HSE06 gives O interstitial close to the Si(001)/Al2O3 interface (depth 1.9 Å into Si measured from interface 2, the lower Si(001) face facing Al2O3, 2 Si bonding partners at charge 0, 2 Si at charge -2) (remark: one site in one model; its rebonding leaves an atom further out short of a bond; its depth differs with its charge) a spin-only total magnetic moment of the supercell, charge state -1 of 1 μ_B, a nearest-neighbour distance of the O atom (O–Si), q = -1 of 1.630 angstrom, an IAO charge of the O atom, charge state -1 of -0.91 e and a max. Hirshfeld spin per atom (Si, q = -1) of 0.42 μ_B.
rev-vdW-DF2 predicts that an ordered monolayer of the thiol C4H10S (R-SH → RS* + H*, R = butyl, H* on a surface anion) on bare hexagonal La2O3(0001) (3.74 molecules per nm², 2 per cell) (remark: this kind of calculation missed its lab check; includes a rearrangement of the surface) has a height of the monolayer's topmost atom above that of the uncoated surface, excluding hydrogen atoms of 5.3 angstrom.